Simulation summary

sapphire (aluminum oxide), Ir_{Al} defect, total spin moment of 1 μB in the +1 charge state and 0 μB in the 0 charge state
functional: DFT (r2SCAN)
remark: such values missed their lab check
relaxation energy in charge state +1, from the equilibrium geometry of charge state 0: 0.94 eV
Huang-Rhys parameter for charge state +1, from the relaxed geometry of charge state 0: 11
effective phonon energy ħΩ in charge state +1, along the +1/0 configuration coordinate: 79 meV
relaxation energy in charge state 0, from the equilibrium geometry of charge state +1: 0.96 eV
Huang-Rhys parameter for charge state 0, from the relaxed geometry of charge state +1: 11
effective phonon energy ħΩ in charge state 0, along the +1/0 configuration coordinate: 79 meV

amorphous InGaZnO4 with a low mass density of 5.24 g cm⁻³, In atom (bonded to 5 O and 1 H; to 5 O without the defect; 1.90 Å from the defect) at interstitial H (charge -1; as H on metal; nearest metals Zn at 1.8 Å, In at 1.9 Å, Zn at 2.7 Å, Ga at 2.7 Å and In at 2.8 Å)
functional: LAK on r2SCAN geometries
remark: such values missed their lab check, which had only other elements; a learned potential made the glass; usually not the lowest form at this charge; includes a lasting rearrangement of the glass; the sign means little, as η is near 1
C_Q(¹¹⁵In): 185 MHz

freestanding Hf0.5Zr0.5O2 membrane with (110) faces and 8 cation layers, derived from the polar oIII polymorph (Pca2_1), c-axis polarization, alternating hafnium and zirconium planes, NH3 uptake of 1 per 37 Å² per side
functional: r2SCAN+rVV10
remark: not checked against measurements
mean metal–ligand bond length of surface NH2 species attached to 2 metal centres: 2.33 Å
average Bader charge per surface NH2 group with 2 cation neighbors: -0.62 e
average surface M–O_3c bond length: 2.10 Å
average Bader charge on surface O atoms bonded to 3 cations: -1.31 e
⟨M–OH⟩ bond length for surface OH on 1 metal center: 1.96 Å
mean net Bader charge of OH attached to 1 cation at the surface: -0.67 e

B-substituted 4H-SiC (P63mc, 2.78% of C atoms replaced, dopant density 1.3×10²¹ cm⁻³), dopants: neutral and periodic, site: quasi-cubic, neighbors: 4 Si, lattice: undoped r2SCAN, site symmetry: 3m, SOC: off
functional: TASK on r2SCAN geometries
remark: not checked against measurements; another form is close in energy, and other methods may prefer it; its carriers are neither clearly free nor bound; the valence band edge is ill-defined
calculated VBM-referenced mean energy of the in-gap impurity band (IB) for minority spin: 0.26 eV
calculated minority-spin in-gap impurity band minimum (energy above the VBM): -0.11 eV
calculated energy from the top of the valence band to the top of the minority-spin impurity band within the bandgap: 0.49 eV
occupancy of the minority-spin in-gap impurity band: 34 %
B character of the minority-spin in-gap impurity band: 20 %
contribution from the neighbours of B to the impurity band in the band gap (minority spin): 19 %

5-layer stack of BN in Ab Bc Ca Ab Ca stacking, site order: bottom to top, uppercase = anion
functional: rev-vdW-DF2
remark: not checked against measurements
interlayer distance between the facing atomic planes of layers 1 and 2 from the bottom: 3.272 Å
interlayer distance between the facing atomic planes of layers 2 and 3 from the bottom: 3.261 Å
interlayer distance between the facing atomic planes of layers 3 and 4 from the bottom: 3.261 Å
interlayer distance between the facing atomic planes of layers 4 and 5 from the bottom: 3.272 Å

reaction Co(acac)3* → Co(acac)2* + acac* on Si-terminated CoSi2(111), acac: acetylacetonate
functional: RPBE//rev-vdW-DF2
remark: DFT didn't follow the whole path; the reactant is unbound in this method, so this means little
activation barrier relative to the adsorbed reactant: 0.05 eV

gas-phase electron-impact dissociative ionization e + OsOCl → OsCl⁺ + O + 2e
functional: ωB97M-V//ωB97X-D3(BJ)
remark: not checked against measurements
minimum energy thermochemically required for the reaction at 0 K: 14.46 eV

Ir in Fm-3m, free-standing 1.09 nm thick (110) film, 8 atomic layers, with 9.5 Cl atoms/nm² adsorbed in an ordered layer on the top face, 300 K, current along [1-10]
functional: DFT (r2SCAN)
remark: not checked against measurements; magnetic here, unlike the bulk, perhaps spuriously; functionals differ widely on its moments; the adsorbed atoms are so close that they probably repel and overlap; for the clean film: a lower magnetic state may have been missed
ballistic conductance relative to the clean film along the same crystal direction: 0.891

OsMo2B2 in Pnnm, orthorhombic, r2SCAN-optimized geometry with lattice parameters c < a < b
functional: r2SCAN+SOC
ballistic conductance per unit area across the (001) plane: 0.671 ×10¹⁵ S/m²
ballistic conductance per unit area across the (100) plane: 0.405 ×10¹⁵ S/m²
ballistic conductance per unit area across the (010) plane: 0.489 ×10¹⁵ S/m²
ballistic conductance per unit area across the (110) plane: 0.449 ×10¹⁵ S/m²
ballistic conductance per unit area across the (101) plane: 0.633 ×10¹⁵ S/m²
ballistic conductance per unit area across the (011) plane: 0.656 ×10¹⁵ S/m²

Ni in place of one Al atom 4.1 Å below the Al/Co-terminated CoAl(110) surface
functional: RPBE on rescaled rev-vdW-DF2 geometries
remark: the same calculation in rev-vdW-DF2 missed its lab check on pure metals
substitution energy E_sub (Ni from FM bulk Ni, Al to bulk Al): 1.71 eV

F on O's site in amorphous In-Zn oxide (In:Zn = 1:2), at an O site originally bonded to Zn at 1.95 Å, Zn at 2.03 Å, In at 2.12 Å, In at 2.51 Å
functional: hybrid DFT (HSE06)
remark: a learned potential made the glass; not checked against measurements; one site in one model
ΔE_rxn of O vacancy filling (½F2 reference, charge 0 → +1, E_F = E_C, negative when favored): -4.55 eV
ΔE_rxn of O vacancy filling (½F2 reference, charge +2 → +1, E_F = E_C, negative when favored): -4.21 eV

CdHfO3 with the perovskite structure, fully relaxed, space group R3c, pseudocubic a ≤ b ≤ c, single-domain response at constant strain, 0 K
functional: DFT (LDA)
remark: not checked against measurements
smallest eigenvalue of the static dielectric tensor: 21.1
intermediate principal value of the static permittivity tensor: 21.1
highest principal value of the static permittivity tensor: 28.8

surface step C2H5* + O* → C2H4* + OH* on the (10-11) face of ruthenium
functional: harmonic transition-state theory on RPBE//rev-vdW-DF2
remark: a lower path, on which other bonds change too, may exist
log10 k_fwd (s⁻¹ per site, unit coverages) at 200 °C: -0.5
log10 k_fwd (s⁻¹ per site, unit coverages) at 300 °C: 1.7
log10 k_fwd (s⁻¹ per site, unit coverages) at 400 °C: 3.4
log10 k_b (s⁻¹ per site, unit coverages) at 300 °C: 4.3

germanium in Fd-3m, cubic, Ge knock-on, single 14.3 eV recoil along [-1 -0.32 -0.49] in a 144-atom cell at 0 K, 4-fold Ge coordination, launched 54° from the vector to a bonded neighbour, initial line of flight passing 0.6 Å from the Ge atom 4.7 Å ahead
functional: PBEsol on r2SCAN geometries
remark: not checked against measurements
stored energy of the relaxed damage: 4.45 eV

[Ge(HO2)(OH)4]⁻(aq), trigonal bipyramidal, singlet, ligand bound by 1 O, protonated at O; ligand, in any protonation state: peroxide
functional: B3LYP-D4/C-PCM with no outer waters
Ge–O(ligand) distance: 1.954 Å
shortest Ge–OH bond length: 1.817 Å
longest Ge–O(hydroxide) bond length: 1.860 Å

saddle point for the gas-phase WCl5 + Si2H6 → WHCl4 + SiH3SiH2Cl ligand-exchange reaction, doublet reaction channel
functional: ωB97X-D3(BJ)
magnitude of the imaginary vibrational frequency: 137 cm^-1
internuclear distance R(W–Si) of the additional bond between the two reactant fragments: 3.12 Å
Mayer bond order of the additional W–Si bond between the two reactants: 0.18
sum of Hirshfeld charges on the atoms of the first reactant: -0.02 e
sum of atomic spin populations over the first reactant: 1.00

decomposition of adsorbed SiH3Cl to adsorbed SiH2Cl and adsorbed H on silicon-terminated C54 TiSi2(111) with 17.6 preadsorbed titanium atoms per square nanometer, in-plane cell area 1.36 nm²
functional: RPBE//rev-vdW-DF2
remark: the program warned about an electronic state; an adsorbed state may be short-lived; the path may rise further; only an estimate, as no saddle converged; a reactant or product has no intact minimum; further bonds break past the saddle
E_a of the reverse step, with the products adsorbed apart as the reference: 2.69 eV

aqueous-phase Si–N bond cleavage by H2O, assisted by H3PO4, at the Si(NH2)2-NH linkage of the ring Si(NH2)2NH(SiH2NH)2 (cluster model of silicon nitride), with 3 extra explicit water molecules and 1 M etchant, via an associative route
functional: ωB97M-V/SMD//B3LYP-D4
remark: this method missed its lab check; in ωB97M-V/SMD it lies below a neighboring minimum, so is no barrier from that side
ΔG‡ of TS2 (2 H transfers) measured from the separated reactants at 25 °C: 6.1 kJ/mol

beta-Si3N4 in P63/m, Nb on Si's site, net spin 1 μB at charge -2 and 0 μB at charge -3
functional: DFT (r2SCAN)
remark: one charge is never the lowest (negative U); one charge would lose its carrier to a band; this method missed its lab check
ε(3−/2−) − E_v: 5.05 eV
E_c − ε(3−/2−): -0.06 eV

silicon, In_{Si}-Fe_{i} pair, charge +1, spin 2, about Cs symmetry, nucleus: Si with 4 Si at 2.35 to 2.40 Å and 1 Fe at 2.74 Å, 2.74 Å from the atom with the most spin, mean of 2 alike
functional: hybrid DFT (HSE06)
remark: the isotropic part lacks core polarization
²⁹Si principal hyperfine coupling constant (smallest in magnitude): -3.38 MHz
middle principal silicon-29 HFC value by magnitude: -4.49 MHz
largest-magnitude principal value of the ²⁹Si hyperfine tensor: -6.37 MHz

α-cristobalite SiO2(101) with 4.9 single silanols per nm², surface O atom (bonded to H and Si, and to Hf of the adsorbate; level with the adsorbate-free surface's top heavy atom) beside the adsorbed product of the step Hf-O-H* + HfCl4 → Hf-O-HfCl3* + HCl (earlier: HfCl4 binds at O-H and loses Cl as HCl, then H2O replaces the grafted group's Cl with OH, releasing HCl (three times)), coverage 0.61 per nm²
functional: r2SCAN+rVV10
remark: the product may have lower forms
d(O–H): 0.98 Å
d(O–Si): 1.69 Å
bond length between surface O and adsorbate Hf: 2.26 Å

monoclinic zirconium dioxide, Si_{Zr}-O_{i} pair, defect charge of 0
functional: DFT (r2SCAN)
average partial charge from Bader analysis of 2 zirconium atoms 3.8 Å away from the defect center: 2.67 e

the reaction CH3OH* → CH2OH* + H* on Si-terminated NiSi2(111)
functional: RPBE//rev-vdW-DF2
remark: not checked against measurements
surface reaction energy ΔE, each adsorbate in its own cell: -0.16 eV

clean W(110), tricarbonyl(trimethylenemethane)ruthenium adsorbed on a full inhibitor layer of trimethoxy(propyl)silane (bound by Si(nPr)(OMe)3 → SiC5H13O2* + CH2O* + ½ H2; 2.0 per nm²), 1.48 nm² supercell, gas pressure 10 Pa
functional: transition-state theory on r2SCAN+rVV10
remark: not checked against measurements; with estimated vibrations
base-10 logarithm of the equilibrium fractional coverage of the intact adsorbate at 250 °C, without reactions: -7.9